HfMoVS6 (space group P312); rev-vdW-DF2; density of states within about 0.2 eV of the Fermi level 0.629 states/eV per atom; spin polarisation near the Fermi level -1.43 %; largest spin moment on one atom 0.419 μB
phosphorus trifluoride (PF3) (space group Ama2, no. 40), -1.5% isotropic strain within the (100) plane; GW (G₀W₀@r²SCAN); computed band gap 10.20 eV
Hf2S3Te (space group P3m1, no. 156); r²SCAN+D3(BJ); energy of formation -1.64 eV per atom
rhombohedral silver bismuth selenide (space group R-3m, no. 166), at a pressure of 1.5 GPa; HSE06+BSE; median energy of the optical transitions 2.691 eV
copper nitride (Cu3N) (space group Pm-3m, no. 221); GW (G₀W₀@r²SCAN); computed band gap 0.21 eV [experiment: band gap 1.75 eV]
YLuN2 (space group P-3m1, no. 164), +2.4% isotropic strain within the (0001) plane; HSE06; strain normal to the (0001) plane -1.048 %
Sc5Al3 (space group I4/mcm, no. 140); GAM; density of states within about 0.4 eV of the Fermi level 1.070 states/eV per atom
Ge2SeTe, isolated sheet, in-plane strain: +0.75%, biaxial; HSE06; computed band gap 1.39 eV